DFT-HSE06 run on GeNb2 in No. 189 finished: lowest optical phonon at the zone centre (negative if imaginary) = -171.5 cm⁻¹
DFT-PBEsol run on AuIrPtTi in No. 47 finished: lowest optical phonon at the zone centre (negative if imaginary) = 94.25 cm⁻¹